BCl₃/wz-ZnO(101̄0) (clean), undissociated, 0.75 molecules/nm² / r2SCAN+rVV10 (remark: at best metastable, as a reacted form is lower in r2SCAN+rVV10) / shortest bond from adsorbate Cl to surface Zn 2.40 Å / shortest bond from adsorbate B to surface O 1.41 Å / largest change in B-Cl bond length on adsorption 0.258 Å